Calculated properties

formula	space group	method	elastic tensor component C44 [GPa]	highest spin moment of any atom [Bohr magnetons]	isotropic Poisson ratio (VRH)	aggregate compressional wave velocity VP [km s⁻¹]	polycrystalline shear wave velocity [km s⁻¹]	θD from elastic constants [K]
LiRuC2O6	R-3	r2SCAN	35.59	0.720	0.269	6.116	3.439	543.5